DFT results

PtSb2Sr [P2_1/m] by r2SCAN+rVV10 → unscreened Drude plasma energy 4.30 eV, smallest eigenvalue of the unscreened plasma frequency tensor 2.52 eV, lowest bulk plasmon energy 13.05 eV, solar-weighted absorptance of an optically thick sample 45 %, T_vis of a 10 nm film 36 %, spectral width of the hyperbolic regime 0.00 eV
Sr2CuO2F2 [I4/mmm] by r2SCAN shifted to the HSE06 gap → long-wavelength refractive index 1.89, high-frequency dielectric constant ε_∞ 3.57, n at 589 nm 1.98, static electronic birefringence 0.330, Δn at 589 nm 0.442, ν_d 11